Calculated properties

Within LDA, a two-dimensional structure of MoS3 is found to have a calculated electronic band gap of 1.1 eV. Within PBEsol, PbB2SnO6 in R-3 is found to have a calculated electronic band gap of 3.3 eV. Within LDA (VWN), HgBr in I4/mmm (under uniaxial strain of +1.6% in the [100] direction) is found to have a calculated electronic band gap of 1.7 eV. Within PBEsol, a two-dimensional structure of NbSe2 (biaxially strained in plane by +1%) is found to have a calculated electronic band gap of 0.0 eV. ordered CaW0.5Mo0.5O4 in C2 (under uniaxial strain of -2.4% in the [010] direction) was studied in optB88-vdW, where its calculated electronic band gap equals 3.1 eV. GeSi4C5 in I-4 (-2% uniaxial strain along [110]) was studied in PBE, where its calculated electronic band gap equals 1.2 eV. MnPtGe in P63/mmc (non-spin-polarized) was studied in LDA, where its calculated electronic band gap equals 0.0 eV. TiMoCr2 in Fm-3m was studied in WC, where its calculated electronic band gap equals 0.0 eV. Within PBEsol, sinoite (Si2N2O) (under uniaxial strain of -2% in the [100] direction) is found to have a calculated electronic band gap of 5.0 eV. ordered In0.5Al0.5P0.5As0.5 in Pmm2 was studied in PBE, where its calculated electronic band gap equals 1.1 eV. RbScO2 in P63/mmc (-4.5% biaxial strain in the (0001) plane) was studied in HSEsol, where its calculated electronic band gap equals 4.9 eV. Within PBEsol, ordered TiSi0.5Ge0.5 in Pmmm (under uniaxial strain of -3% in the [001] direction) is found to have a calculated electronic band gap of 0.0 eV. Within PBE0@PBE, CdSnS2 in R3m (under uniaxial strain of -1.5% in the [1-100] direction) is found to have a calculated electronic band gap of 1.0 eV. Within r2SCAN, cubic perovskite SrZrO3 (under an applied pressure of 6 GPa) is found to have a calculated electronic band gap of 4.0 eV. BiAsO4 in P21/c was studied in B3LYP, where its calculated electronic band gap equals 5.1 eV. Within GW (G0W0@PBE), 3C-SiC ((111) biaxial strain, ε = -0.5%) is found to have a calculated electronic band gap of 2.1 eV. When unstrained SiC (3C, F-43m) is measured, the band gap is 2.4 eV (300 K). Co6Ge2Si in P-6 (on the lattice of Pt6Ge2Si) was studied in PBEsol, where its calculated electronic band gap equals 0.0 eV. Within LDA, AuSbS2 in P4mm is found to have a calculated electronic band gap of 0.0 eV. Mo6RuNi in Pm-3 (under uniaxial strain of -3% in the [001] direction) was studied in LDA, where its calculated electronic band gap equals 0.0 eV. Zr3Co2Ni2Si5 in Pmm2 (with the lattice vectors of Ti3Co2Ni2Si5) was studied in PBE, where its calculated electronic band gap equals 0.0 eV. Within rSCAN, Bi-I ((0001) plane strained biaxially by -1.5%, remaining dimensions unchanged) is found to have a calculated electronic band gap of 0.0 eV. Experimentally, unstrained Bi (R-3m) has a smallest direct gap of 0.01 eV (0 K, L-point gap of a semimetal, indirect band overlap). SiC7 in P-43m was studied in mBJ, where its calculated electronic band gap equals 3.6 eV. Within HSE06@PBE, Ta2O5 in Pbam ([010], [100] shear strain component = +1.12%) is found to have a calculated electronic band gap of 4.8 eV. In the lab, unstrained Ta2O5 (phase not stated) shows a band gap of 4.0 eV (approximate). ordered In0.25Ga0.75Se in P3m1 (uniaxially strained by +2.4% along [11-20], zero transverse strain) was studied in PBE+D3(BJ), where its calculated electronic band gap equals 0.4 eV. HfTiO4 in P-4m2 was studied in HSE03, where its calculated electronic band gap equals 3.6 eV. When HfTiO4 (orthorhombic, Pbcn) is measured, the optical gap is 3.42 eV (film, as deposited, indirect allowed transition, XPS Hf:Ti 0.48:0.52, optical absorption). Ni2GaAs in Pmn21 (under uniaxial strain of +1% in the [010] direction) was studied in PBE, where its calculated electronic band gap equals 0.0 eV. Within TPSS, KFeHf2O6 in Amm2 is found to have a calculated electronic band gap of 0.7 eV. tetragonal PbTiO3 (under uniaxial strain of -1.2% in the [100] direction) was studied in GW (G0W0@PBE), where its calculated electronic band gap equals 3.6 eV. YInGa4Al2N8 in Cm was studied in PBE, where its calculated electronic band gap equals 1.6 eV. Within r2SCAN, Hf4Zr3N7 in R-3m ([0001], [1-100] shear strain component = +3%) is found to have a calculated electronic band gap of 0.0 eV. Within HSE06@PBE, a two-dimensional structure of ZrPtSSe3 is found to have a calculated electronic band gap of 1.2 eV. Within GW (G0W0@PBE), cubic SrTiO3 in Pm-3m (uniaxially strained by -1.5% along [001], zero transverse strain) is found to have a calculated electronic band gap of 3.3 eV. Experimentally, unstrained SrTiO3 (perovskite, Pm-3m) has a band gap of 3.27 eV.